Compound & System & Theory & Remark & Result \\
\hline
F-terminated amorphous HfO2 (6.7 F nm⁻²) & C atom (bonded to 3 H and Al; C-Al 1.99 Å) of intact adsorbed AlMe3, at a coverage of 0.84/nm² & r2SCAN ΔSCF on r2SCAN+rVV10 geometries & its lab check passed, but had no case like this; one small patch, and a learned potential made the glass; the surface is metastable, as it has a lower form & C 1s binding energy (referenced to the vacuum level of the adsorbate-free surface, calibrated to one measured line) 288.74 eV \\
low-cristobalite SiO2 (101) facet carrying trimethylsilyloxy groups at 2.4/nm² and OH at 2.4/nm² & C atom (in a molecule with no bond to the surface; bonded to 3 H and N; one of 2 alike) of intact adsorbed 1,3-dimethylimidazol-2-ylidene, at a coverage of 0.61/nm² & r2SCAN ΔSCF on r2SCAN+rVV10 geometries & its lab check passed, but had no case like this; one of several forms of this termination & C 1s binding energy (referenced to the vacuum level of the adsorbate-free surface, calibrated to one measured line) 291.19 eV \\
bare Ru(0001) surface & C atom (bonded to H, 2 C and Zr, and to Ru of the surface) of intact adsorbed ZrCp(NMe2)3, at a coverage of 0.99/nm² & r2SCAN ΔSCF on r2SCAN+rVV10 geometries & its lab check passed, but had no case like this; partly dissociated, with a bond stretched by over 18% & C 1s BE (vs. EF, one-point calibration to experiment) 284.45 eV \\